Computed values

Calculations on orthorhombic ZrNb2Ge6 (C222, No. 21) with DFT (r2SCAN) yield an E_form of -0.40 eV per atom.